Calculated properties

crystal; space group; functional; V/N [Å³ per atom]
rhombohedral ordered K0.75Na0.25NO3; R-3, #148; r²SCANh; 15.1